DFT results

RhCp(CO)2 adsorbed on Rh(211) precovered with 7.3 CO per nm², 1.78 nm² cell / rev-vdW-DF2 / shortest Rh_ads–Rh_surf distance: 2.63 Å / smallest bond length between C of the adsorbate and Rh of the surface: 2.06 Å / longest Rh–C bond in the adsorbed species: 2.25 Å / maximum C-C bond length within the adsorbate: 1.47 Å / longest C–O bond in the adsorbed species: 1.21 Å